First-principles data

monoclinic Sr2CaSnTe3Se (Pm) by rSCAN (remark: doubtful: it includes the strain energy of another functional's geometry) => enthalpy of mixing ΔH_mix from the P2/m end members Sr2CaSnTe4 and Sr2CaSnSe4 12.02 meV/atom